Simulation summary

According to r2SCAN meta-GGA, O substituting for S in AgCd2TlS4 (I-42m) (1 in 16) has a cell parameter a of 5.884 Å, a c of 11.49 Å, a mean dopant–neighbour distance over the 4 closest atoms of 2.265 Å and a volume change per atom of -2.683 %.
According to r2SCAN meta-GGA, a neutral Nb vacancy in NbWMo6 (P4/mmm) (32-atom cell) has a mean radial displacement of the defect's first coordination shell (positive outward) of -0.034 Å and a maximum displacement of a host atom from its unrelaxed position of 0.040 Å.
According to PET-MAD-S 1.6 (machine-learned potential), Bi substituting for Po in La2PoH4 (R-3m) (1 in 4) has a ΔE_sub of 1.39 eV.
According to optB88-vdW, a neutral vacant Ga site (site 3 of 3) in Sc-Pd-Ga compound Sc4PdGa3 (Pmm2, orthorhombic) (relative to the pure elements, supercell of 32 atoms) (remark: doubtful: it includes the strain energy of another functional's geometry) has a formation energy of 1.99 eV.
According to DFT-LDA, a neutral Se vacancy (site 2 of 3) in Cd5S2Se3 (Cm) (30-atom cell, from the pure elements) has a formation energy of 2.52 eV.
At the DFT (PBEsol) level, Br2H2O2PbSr(010) (Cm, monoclinic) (10.1-Å-thick slab) shows a surface energy γ of 0.45 J/m^2.
According to optB88-vdW, Bi incorporated on the W sublattice in hexagonal tungsten mononitride (P-6m2, hexagonal) (1-in-18 replacement) has an electronic DOS in a window of about ±0.4 eV centered on the Fermi energy of 0.400 states/eV per atom.
At the HSE06+D3(BJ) level, a neutral Hf vacancy in HfSTe (P21/m) (24-atom cell, from the pure elements) (remark: doubtful: it includes the strain energy of another functional's geometry) shows a formation energy of 5.40 eV.
At the HSE06 hybrid DFT level, Sb4P3Se (Pm) (remark: doubtful: it relaxed to a cell whose proportions differ from the given one's by over 8%) shows a calculated electronic band gap of 0.00 eV.
At the HSE03 level, Ga substituting for Ni in LaNiO2 (P4/mmm) (1 in 8) shows a total spin magnetic moment of the cell of 1.769 Bohr magnetons and a largest local magnetic moment (spin contribution) of 1.379 Bohr magnetons.
According to HSE06 hybrid DFT, Y5C (R-3m) has an electronic DOS in a window of about ±0.4 eV centered on the Fermi energy of 0.939 states/eV per atom.
According to RS-DDH, the neutral O self-interstitial in sodium scandium bismuth oxide NaScBi2O6 (R3, rhombohedral) (calculated in a cell of 30 atoms) has a calculated widest gap in the density of states around EF of 2.228 eV and a calculated electronic gap between occupied and empty levels of 2.228 eV.